Simulation summary

P-3m1 MgAl2C2(0001) on Pnma Ca2Ge(100) by r2SCAN+rVV10 -> ideal work of separation 0.779 J/m^2, shortest interatomic distance across the interface 2.51 angstrom, interfacial dipole energy 1.09 eV
Fm-3m NaF (100)/P6_3/mmc InGaO3 (10-12) interface by r2SCAN+rVV10 -> ideal work of separation 0.835 J/m^2, shortest interatomic distance across the interface 2.18 angstrom, interfacial dipole energy -3.47 eV
P2_13 RuSi (100)/Pmc2_1 ScAlN2 (010) [wurtzite (10-10)] interface, coincidence cell 3 by r2SCAN+rVV10 -> ideal work of separation 2.18 J/m^2, shortest interatomic distance across the interface 1.85 angstrom, interfacial dipole energy 2.28 eV
Fm-3m Au(111) on P2/c MgWO4(010) by r2SCAN+rVV10 (remark: this method failed a lab check: work of separation) -> ideal work of separation 0.521 J/m^2
Pbam Ca2SnO4 (101)/P2_12_12_1 Ag2GeO3 (001) interface by r2SCAN+rVV10 -> ideal work of separation 1.47 J/m^2, shortest interatomic distance across the interface 2.15 angstrom, interfacial dipole energy -1.75 eV
Ia-3 Lu2O3 (110)/Ia-3 Gd2O3 (110) interface by r2SCAN+rVV10 -> ideal work of separation 3.13 J/m^2, shortest interatomic distance across the interface 2.17 angstrom, interfacial dipole energy 0.586 eV
P4/nmm BiOF(001) on Pbca PdSe2(001) by r2SCAN+rVV10 -> ideal work of separation 0.366 J/m^2, shortest interatomic distance across the interface 2.93 angstrom, interfacial dipole energy 0.118 eV
I4_1/amd Sn (100)/P6/mmm LaGa2 (10-12) interface, coincidence cell 4 by r2SCAN+rVV10 -> ideal work of separation 1.74 J/m^2, shortest interatomic distance across the interface 2.76 angstrom, contact potential difference Φ(film) − Φ(substrate) 1.58 eV
P4_2/mnm MgF2 (100)/Pm-3m Ca3SnO (110) interface by r2SCAN+rVV10 -> ideal work of separation 0.595 J/m^2, shortest interatomic distance across the interface 2.21 angstrom, interfacial dipole energy 1.41 eV
Fm-3m Xe (100)/P-4m2 InGaP2 (100) [zincblende (110)] interface by r2SCAN+rVV10 -> ideal work of separation 0.141 J/m^2, shortest interatomic distance across the interface 3.67 angstrom, interfacial dipole energy -0.337 eV
Pm-3m TmAu (111)/Pa-3 RuSe2 (100) interface by r2SCAN+rVV10 (remark: this method failed a lab check: work of separation) -> ideal work of separation 2.71 J/m^2
Fm-3m La(100) on Pnnm NiSb2(010), fit 3 by r2SCAN+rVV10 -> ideal work of separation 2.40 J/m^2, shortest interatomic distance across the interface 2.85 angstrom, contact potential difference Φ(film) − Φ(substrate) -1.78 eV
F-43m GaSb (110)/P2_1/m HfS3 (001) interface, coincidence cell 2 by r2SCAN+rVV10 -> ideal work of separation 0.223 J/m^2, shortest interatomic distance across the interface 3.49 angstrom, interfacial dipole energy -0.181 eV
R-3c InBO3 (10-14)/I4/mmm Sr4As2O (001) interface by r2SCAN+rVV10 -> ideal work of separation 1.14 J/m^2, shortest interatomic distance across the interface 2.35 angstrom, interfacial dipole energy 2.15 eV
Fdd2 Ba3P4 (010)/Fm-3m BaO (100) interface by r2SCAN+rVV10 -> ideal work of separation 0.504 J/m^2, shortest interatomic distance across the interface 2.53 angstrom, interfacial dipole energy 0.723 eV
Im-3m K(110) on Cmce KO(110) by r2SCAN+rVV10 (remark: this method failed a lab check: work of separation) -> ideal work of separation 0.384 J/m^2
P-4m2 AlInP2 (100) [zincblende (110)]/P4mm PbTiO3 (100) interface by r2SCAN+rVV10 -> ideal work of separation 1.13 J/m^2, shortest interatomic distance across the interface 1.84 angstrom, interfacial dipole energy 1.35 eV
Fm-3m Rb2O (100)/P4_2/mnm MgF2 (100) interface, coincidence cell 3 by r2SCAN+rVV10 -> ideal work of separation 0.212 J/m^2, shortest interatomic distance across the interface 2.97 angstrom, interfacial dipole energy -1.25 eV
R-3m PdCoO2 (0001)/P4/nmm TmOI (001) interface, coincidence cell 2 by r2SCAN+rVV10 (remark: this method failed a lab check: work of separation) -> ideal work of separation 1.22 J/m^2
Cmcm ZrSi (001)/C2/c Cu6Sn5 (100) interface by r2SCAN+rVV10 -> ideal work of separation 2.35 J/m^2, shortest interatomic distance across the interface 2.34 angstrom, contact potential difference Φ(film) − Φ(substrate) -0.898 eV
P-3m1 SiTe2 (01-11)/Fm-3m PbS (100) interface by r2SCAN+rVV10 (remark: this method failed a lab check: work of separation) -> ideal work of separation 0.241 J/m^2
Pm-3n Nb3Pt (100)/Pm-3m FeNi3 (100) interface by r2SCAN+rVV10 -> ideal work of separation 5.03 J/m^2, shortest interatomic distance across the interface 2.47 angstrom, contact potential difference Φ(film) − Φ(substrate) -0.271 eV
Fm-3m Au (110)/Cmcm Al2TiO5 (011) interface, coincidence cell 2 by r2SCAN+rVV10 (remark: this method failed a lab check: work of separation) -> ideal work of separation 0.541 J/m^2
Pnma PbBi2S4(001) on P4/nmm NdOCl(001) by r2SCAN+rVV10 -> ideal work of separation 0.433 J/m^2, shortest interatomic distance across the interface 3.11 angstrom, interfacial dipole energy -0.170 eV
P6_3mc CdSe (0001)B/R-3 NiTiO3 (0001) interface, coincidence cell 2 by r2SCAN+rVV10 -> ideal work of separation 0.980 J/m^2, shortest interatomic distance across the interface 2.29 angstrom, interfacial dipole energy -0.281 eV
P4/nmm SnO (001)/P-4m2 Ga2AsP (100) [zincblende (110)] interface by r2SCAN+rVV10 -> ideal work of separation 0.533 J/m^2, shortest interatomic distance across the interface 2.72 angstrom, interfacial dipole energy -0.867 eV
Pm-3m NbIr3 (110)/P-6m2 WC (10-10) interface, coincidence cell 3 by r2SCAN+rVV10 -> ideal work of separation 5.45 J/m^2, shortest interatomic distance across the interface 1.94 angstrom, contact potential difference Φ(film) − Φ(substrate) -0.902 eV
Pmmn RuB2 (001)/Aea2 Si2CN4 (100) interface by r2SCAN+rVV10 (remark: this method failed a lab check: work of separation) -> ideal work of separation 1.88 J/m^2
P6/mmm TaB2(0001) on F-43m ZnSe(110) by r2SCAN+rVV10 (remark: this method failed a lab check: work of separation) -> ideal work of separation 2.34 J/m^2
P-3m1 Sb2Te (0001)/P-6m2 NbN (10-11) interface, coincidence cell 3 by r2SCAN+rVV10 -> ideal work of separation 1.74 J/m^2, shortest interatomic distance across the interface 2.80 angstrom, contact potential difference Φ(film) − Φ(substrate) 0.703 eV
Im-3m Na (100)/Fm-3m KCl (100) interface by r2SCAN+rVV10 (remark: this method failed a lab check: work of separation) -> ideal work of separation 0.155 J/m^2
Pnma Pd3B (010)/Pbca ZnAs (001) interface, coincidence cell 2 by r2SCAN+rVV10 (remark: this method failed a lab check: work of separation) -> ideal work of separation 1.97 J/m^2